DFT results

gas-phase dissociation InF3(thf)⁻ (in loosely held pieces) → InF2(thf) + F⁻, thf: tetrahydrofuran by ωB97M-V//ωB97X-D3(BJ) (remark: not checked against measurements) → dissociation energy at 0 K 2.92 eV
second transition state in the aqueous cleavage of the Si-O bond of Si(CH3)-O at a corner of the cage Si4O6, whose other corners bear H (a cluster model of a low-k organosilicate) by OH⁻, 3 further explicit waters, etchant at 1 mol/L, associative path; at this point: Si-O breaks by ωB97M-V/SMD//B3LYP-D4 → Si-O Wiberg bond order (bond to the leaving group) 0.32, intrinsic atomic orbital charge on the central Si 1.74 e, intrinsic atomic orbital charge on the leaving O -1.05 e
porous organosilicate glass (SiCOH) with a CH3:Si ratio of 2:3 (Si27C18O45H54 model), one H2 molecule, at one cell's bottleneck, centred 2.78 Å from the nearest atom of the undisturbed glass, closest contact H to H 2.83 Å by rev-vdW-DF2 on r2SCAN+rVV10 geometries (remark: not checked against measurements; the glass is a bond-switching model; a lower path may be missing) → barrier to permeation (highest point of the easiest path through the glass, relative to the free gas) -0.06 eV, barrier to diffusion (highest point of the easiest path through the glass, relative to the lowest site) 0.04 eV
bare (0001)-oriented ruthenium surface, O atom (in C9H9O3Ru; bonded to C; one of 3 alike) of the adsorbed product of the step Ru(dmbd)(CO)3 → C9H9O3Ru* + H* (Ru(dmbd)(CO)3 dissociates at a C-H bond of one of the diene's methyls; dmbd = 2,3-dimethylbutadiene), coverage 0.99 per nm² by PBEsol ΔSCF on r2SCAN+rVV10 geometries (remark: its lab check passed, but had no case like this; the product may have lower forms; a charge-transfer final state, so the main line may lie higher) → core-level O 1s binding energy (from the Fermi level, calibrated to one measured line) 533.31 eV